We ran transition-state theory on optB88-vdW//r2SCAN+rVV10 on bis(acetylacetonato)dioxomolybdenum adsorbed on a full inhibitor layer of acetic acid (bound by AcOH → C2H3O2* + ½ H2; 7.4 per nm²) on bare W(110) (1.48 nm² cell) (remark: not checked against measurements; with estimated vibrations) and found that its kB T² d ln k_des/dT for molecular desorption at 250 °C is 0.90 eV, its log10 of the rate constant for non-dissociative desorption in s⁻¹ at 150 °C is 7.8, its log10 of the rate constant for non-dissociative desorption in s⁻¹ at 250 °C is 9.9 and its log10 of the rate constant for non-dissociative desorption in s⁻¹ at 350 °C is 11.3.
We ran transition-state theory on optB88-vdW//r2SCAN+rVV10 on HfCl4 adsorbed on a full inhibitor layer of butyl(dimethylamino)dimethylsilane (bound by SiMe2(nBu)(NMe2) + H* → SiC6H15* + C2H7N; 2.5 per nm²) on amorphous HfO2 with 6.7 OH per nm² (1.19 nm² cell) (remark: not checked against measurements; one patch of a glass that a learned potential made; with estimated vibrations) and found that its kB T² d ln k_des/dT for molecular desorption at 250 °C is 0.58 eV, its log10 of the rate constant for non-dissociative desorption in s⁻¹ at 150 °C is 9.5, its log10 of the rate constant for non-dissociative desorption in s⁻¹ at 250 °C is 10.9 and its log10 of the rate constant for non-dissociative desorption in s⁻¹ at 350 °C is 11.7.
When methoxo(methyl)bis(methylcyclopentadienyl)hafnium adsorbed on clean (001) surface of C54-type TiSi2 (1.57 nm² of surface per supercell) is calculated with transition-state theory on rev-vdW-DF2//r2SCAN+rVV10 (remark: not checked against measurements; a lower, reacted state exists; the slab has a lower form), the kB T² d ln k_des/dT for molecular desorption at 250 °C is 1.63 eV, the log10 of the rate constant for non-dissociative desorption in s⁻¹ at 150 °C is 2.1, the log10 of the rate constant for non-dissociative desorption in s⁻¹ at 250 °C is 5.8, the log10 of the rate constant for non-dissociative desorption in s⁻¹ at 350 °C is 8.3 and the log10 of the rate constant for non-dissociative desorption in s⁻¹ at 450 °C is 10.1.
When H2 adsorbed on hydroxylated monoclinic ZrO2(-111), with 4.5 bridging OH per nm², carrying the product of Mo(C6H6)2 → Mo(C6H6)* + C6H6 (1.33 nm² cell) is calculated with transition-state theory on HSE06-D3(BJ)//r2SCAN+rVV10 (remark: not checked against measurements; the precursor's own reaction is doubtful), the kB T² d ln k_des/dT for molecular desorption at 250 °C is 0.05 eV, the log10 of the rate constant for non-dissociative desorption in s⁻¹ at 150 °C is 12.5, the log10 of the rate constant for non-dissociative desorption in s⁻¹ at 250 °C is 12.7, the log10 of the rate constant for non-dissociative desorption in s⁻¹ at 350 °C is 12.7 and the log10 of the rate constant for non-dissociative desorption in s⁻¹ at 450 °C is 12.8.